Computed values

With DFT-PBEsol, we obtain for CrB-type CaSi ((001) in-plane biaxial strain of +1.6%) a longest distance from Ca to its first shell of neighbours of 3.837 Å and a strain normal to the (001) plane of -0.677 %.